DFT results

Within r2SCAN+rVV10, an F atom (in F4W; bonded to W; accepting an H bond from O; one of 3 alike) of the adsorbed product of the step O-H* + O-WF5* → (O)2WF4* + HF (earlier: WF6 binds at O-H and loses F as HF) on am-InGaZnO<sub>4</sub> with a surface OH concentration of 6.9 per nm² (coverage 0.86 per nm²) (remark: one small patch, and a learned potential made the glass; the surface is metastable, as it has a lower form; the product may have lower forms) is found to have a bond length F-W of 1.92 Å, a hydrogen-bond length from H to its acceptor (accepted from O) of 1.77 Å and a height above the adsorbate-free surface's top heavy atom of 0.5 Å.